Calculated properties

rev-vdW-DF2 run on TaBr5* dissociation to TaBr4* + Br* on the (110) face of Al-terminated Al3Ta carrying 5.0 C2H5 per nm², 1.4 nm² cell (remark: the layer rearranges into a higher form than its reference, and a lower one may exist) finished: d_TS(Ta-Br), breaking bond = 3.63 Å, ν‡ (magnitude of the imaginary frequency, fixed slab) = 19 cm⁻¹, net Bader charge of the adsorbate at the transition state = -0.52 e, ΔE_ZPE‡ for the forward reaction = -0.01 eV